Computed values

compound & symmetry & system & method & result \\
\hline
W2Se3S & P-6m2 & - & r²SCAN+rVV10 & atomic volume 20.0 Å³/atom \\
GeSb₁₂O₂₀ & No. 197 & - & HSE & calculated electronic band gap 3.35 eV \\
InS & P2/m & carriers: holes, level: amset-hse06, length: 16, thickness: 5, oxide: 1, gates: 2, supply: 0.7, off: -8 & HSE & subthreshold swing (SS) of the p-channel transistor 69 mV per decade; drain-induced barrier lowering (DIBL) of the p-channel transistor 46 mV/V; longitudinal hole mobility μp in the channel 55.6 cm² V⁻¹ s⁻¹; channel hole scattering rate Γ_POP due to polar optical phonons 66.0 per ps \\
Sr₃N & No. 167 & spin-orbit: if heavy & phonons alone in r²SCAN, at 300 K & resistivity due to phonon scattering at 300 K, calculated with the r2SCAN functional and any correction for spin-orbit interaction 20.05 μΩ-cm; electron λ_mfp (300 K, r2SCAN, any SOC correction applied) 14.5 nm \\